Simulation summary

α-AlF3(01-12) at its sixfold site, reaction Al(SCH3)2* + F* + CH3SH(g) → Al(SCH3)3* + HF(g) at a top Al atom (originally bonded to 6 F), 1.92 nm² cell / ωB97M-V//r2SCAN+rVV10 (remark: not checked against measurements; a state may be metastable) / ΔE_rxn for the ligand-uptake step 1.93 eV